Calculated properties

hydroxylated hexagonal La2O3(0001), with 10.0 OH per nm², N atom (in C9H24N3Zr; bonded to 2 C and Zr; accepting an H bond from O; one of 3 alike) of the adsorbed product of the step O-H* + Zr(NEtMe)4 → O-Zr(NEtMe)3* + HNEtMe, coverage 0.83 per nm²; r2SCAN ΔSCF on r2SCAN+rVV10 geometries (remark: not checked against measurements; one of several forms of this termination; the surface is metastable, as it has a lower form; the product may have lower forms; a little less sure, as it converged slowly); N 1s binding energy minus that of N bonded to 2 C and Zr in gas-phase Zr(NEtMe)4: -1.51 eV; final-state (screening) part of the N 1s shift (relative to N bonded to 2 C and Zr in gaseous Zr(NEtMe)4): -0.75 eV
wurtzite GaN (space group P63mc), Be on Ga's site next to Sn on Ga's site, charge 0, atom: N with 1 Be at 1.86 Å, 2 Ga at 1.95 Å and 1 Sn at 2.03 Å, 1.9 Å from the defect; PBEsol ΔSCF on r2SCAN geometries (remark: such values missed their lab check); N 1s core-level binding energy shift from the defect-free crystal: -0.04 eV
commensurately strained Al0.25Ga0.75N on (0001) GaN, N atom (bonded to 3 Ga at 1.86 to 2.02 Å and 1 Al at 1.91 Å; 3.2 Å from the defect's centre; 6.0 Å into the Al0.25Ga0.75N from the interface at the Ga face (0001) of GaN) at an N vacancy (charge +3; 6.1 Å into the Al0.25Ga0.75N from the interface at the Ga face (0001) of GaN) in a stack; r2SCAN ΔSCF on HSE06 geometries (remark: atoms' shifts narrowly missed their lab check; one small model of the interface; the alloy is an ordered stand-in; includes this model's interface dipole); N 1s core-level shift (CLS) from the mean binding energy inside the GaN in the absence of the defect: 1.17 eV
Si3N4 on polar GaN surfaces, N atom (bonded to 1 H at 1.01 Å and 3 Ga at 1.95 to 1.97 Å; bonded to the added H; 6.2 Å into the GaN from the interface at the N face (000-1) of GaN) at interstitial H (charge +1; 5.2 Å into the GaN from the interface at the N face (000-1) of GaN) in a stack; PBEsol ΔSCF on HSE06 geometries (remark: atoms' shifts narrowly missed their lab check; one small model of the interface); N 1s core-level shift (CLS) referenced to the same atom in the defect-free cell: 1.12 eV; N 1s core-level shift in the initial-state approximation, with respect to the same atom in the absence of the defect: 0.79 eV; screening part of the defect-induced N 1s core-level shift (same atom, with vs. without the defect): 0.33 eV
Al2O3 on GaN(0001), N atom (bonded to 3 Ga at 1.84 to 1.85 Å; 2.2 Å from the defect's centre; 6.3 Å into the GaN from the interface at the N face (000-1) of GaN) at a Ga vacancy (charge -2; spin moment 1 μB; 4.2 Å into the GaN from the interface at the N face (000-1) of GaN) in a stack; HSE06 ΔSCF (remark: atoms' shifts narrowly missed their lab check; one small model of the interface; the glass has partly ordered; the mean of any spin-split line); N 1s core-level shift (CLS) from the mean binding energy inside the GaN in the absence of the defect: -2.14 eV
β-silicon nitride, Au_Si, charge -3, atom: N with 2 Si at 1.67 to 1.71 Å and 1 Au at 2.05 Å, 2.1 Å from the defect; HSE06 ΔSCF on r2SCAN geometries (remark: such values missed their lab check); N 1s core-level shift relative to the same site in the perfect crystal: -2.74 eV; N 1s core-level binding energy shift relative to the average over N sites in the perfect crystal: -2.64 eV
SiO2 on the polar faces of GaN, N atom (bonded to 1 Ge at 1.87 Å and 3 Ga at 1.97 to 2.02 Å; bonded to the added Ge; 1.4 Å into the GaN from the interface at the Ga face (0001) of GaN) at a Ga dangling bond (backed by three N) with Ge in place of the Ga (charge +1; spin moment 1 μB; 0.7 Å into the GaN from the interface at the Ga face (0001) of GaN) in a stack; HSE06 ΔSCF (remark: atoms' shifts narrowly missed their lab check; one small model of the interface; the mean of any spin-split line); N 1s core-level shift (CLS) referenced to the same atom in the defect-free cell: 1.03 eV
pristine Cu(111), N atom (bonded to 2 C and Si) of intact adsorbed SiMe(NMe2)3, adsorbed at an areal density of 1.14/nm²; r2SCAN ΔSCF on r2SCAN+rVV10 geometries (remark: not checked against measurements; the hole is probably overscreened in this small cell; a charge-transfer final state, so the main line may lie higher); core-level N 1s binding-energy shift (relative to N bonded to 2 C and Si in gaseous SiMe(NMe2)3, after adding the adsorbate-free surface's work function): 1.20 eV; final-state (screening) part of the N 1s shift (relative to N bonded to 2 C and Si in gaseous SiMe(NMe2)3, after adding the adsorbate-free surface's work function): -1.08 eV
pristine Pd(111), N atom (in NH2; bonded to 2 H, and to 2 Pd of the surface) of the adsorbed product of the step NH3 → NH2* + H* (NH3 dissociates at a bond to H), adsorbed at an areal density of 0.95/nm²; PBEsol ΔSCF on r2SCAN+rVV10 geometries (remark: not checked against measurements; the product may have lower forms); N 1s BE shift from N with 3 bonded H neighbors in NH3 vapor (WF of the adsorbate-free surface added): -2.25 eV
Si3N4 on (001) silicon, N atom (bonded to 1 H at 1.01 Å and 2 Si at 1.72 to 1.73 Å; bonded to the added H; 0.4 Å into the amorphous Si3N4 from the interface) at interstitial H (charge 0; spin moment 1 μB; 0.3 Å into the Si from the interface) in a stack; r2SCAN ΔSCF on HSE06 geometries (remark: atoms' shifts narrowly missed their lab check; one small model of the interface; the mean of any spin-split line; the H stays a proton, with its electrons on the stack's own atoms); N 1s core-level shift (CLS) referenced to the same atom in the defect-free cell: 0.23 eV
hydroxylated monoclinic HfO2(-111), with 2.3 terminal OH, 2.3 bridging OH and 2.3 H2O per nm², N atom (in C8H24N4Ta; bonded to 2 C and Ta; one of 3 alike) of the adsorbed product of the step O-H* + Ta(NMe2)5 → O-Ta(NMe2)4* + HNMe2, coverage 0.76 per nm²; PBEsol ΔSCF on r2SCAN+rVV10 geometries (remark: not checked against measurements; the product may have lower forms); N 1s core-level shift referenced to N with 2 C neighbours and one Ta neighbour in Ta(NMe2)5 vapour, averaged over 5 such atoms: -0.27 eV
Si3N4 on polar Al0.25Ga0.75N surfaces, N atom (bonded to 3 Si at 1.71 to 1.77 Å; 5.1 Å from the defect's centre; 3.9 Å into the amorphous Si3N4 from the interface at the metal face (0001) of Al0.25Ga0.75N) at an N vacancy (charge +1; 1.2 Å into the amorphous Si3N4 from the interface at the metal face (0001) of Al0.25Ga0.75N) in a stack; r2SCAN ΔSCF on HSE06 geometries (remark: atoms' shifts narrowly missed their lab check; one small model of the interface; includes this model's interface dipole); N 1s core-level shift (CLS) from the mean binding energy inside the Al0.25Ga0.75N in the absence of the defect: 0.45 eV
α-cristobalite SiO2(101) slab with single (Q3) silanols at a coverage of 4.9 nm⁻², N atom (in a molecule with no bond to the surface; bonded to 3 C; accepting an H bond from O; one of 2 alike) of intact adsorbed tetramethylethylenediamine, adsorbed at an areal density of 0.61/nm²; r2SCAN ΔSCF on r2SCAN+rVV10 geometries (remark: not checked against measurements); core-level N 1s binding-energy shift (relative to N bonded to 3 C in gaseous tmeda): 1.25 eV; initial-state part of the N 1s shift (relative to N bonded to 3 C in gaseous tmeda): 1.95 eV; final-state (screening) part of the N 1s shift (relative to N bonded to 3 C in gaseous tmeda): -0.70 eV
gaseous trimethylamine (NMe3), N atom (bonded to 3 C), isolated-molecule calculation; all-electron r2SCAN ΔSCF on r2SCAN+rVV10 geometries; N 1s XPS peak shift in binding energy, referenced to N with 3 bonded H neighbours in NH3 vapour: -0.76 eV
aluminum nitride (AlN), Ca_Al–Ti_Al center, charge 0, atom: N with 1 Ti at 1.85 Å, 2 Al at 1.87 Å and 1 Ca at 2.23 Å, 1.9 Å from the defect; PBEsol ΔSCF on r2SCAN geometries (remark: such values missed their lab check); N 1s core-level binding energy shift from the defect-free crystal: -0.24 eV
OH-terminated anatase TiO2(001) (4.7 terminal OH nm⁻²), N atom (in C7H18NSi, which has no bond to the surface; bonded to H, 2 C and Si; donating an H bond to O) of reacted trimethyl(pyrrolidino)silane (turned into C7H18NSi (with H from the slab, with no bond to the surface)), adsorbed at an areal density of 0.78/nm²; HSE06 ΔSCF on r2SCAN+rVV10 geometries (remark: not checked against measurements; the real surface's full reconstruction is left out; other products may be lower); core-level N 1s binding-energy shift (relative to N bonded to 2 C and Si in gaseous SiMe3(NC4H8)): 3.09 eV